DFT results

PET-MAD-S 1.6 (machine-learned potential) run on tetragonal Ba2 Sr2 Zn1 [I4/mmm] finished: Voigt–Reuss–Hill shear modulus = 9.25 GPa, modulus of elasticity (Hill average) = 22.89 GPa, elastic stiffness constant C11 = 31.76 GPa, elastic stiffness constant C12 = 3.56 GPa, elastic stiffness constant C13 = 9.49 GPa, elastic stiffness constant C33 = 22.54 GPa
DFT (PBEsol) run on trigonal Ni12 Si7 Zr2 [P-3], under biaxial strain of -2.4% in the (11-20) plane finished: mean atomic volume = 11.8 Å³/atom
hybrid DFT (HSE06) run on orthorhombic Ba2 Se3 Sr2 Te1 [Pmmm], +2% (001) biaxial strain, out-of-plane dimension fixed finished: mean nearest-neighbour (NN) spacing = 3.292 Å, shortest Ba–X distance (X in the first shell) = 3.248 Å, longest Ba bond length in the first coordination shell = 3.418 Å
hybrid DFT (HSE06) run on orthorhombic Cd1 S1 Te2 Zn2 [C222], under biaxial strain of -2% in the (001) plane finished: mean atomic volume = 24.3 Å³/atom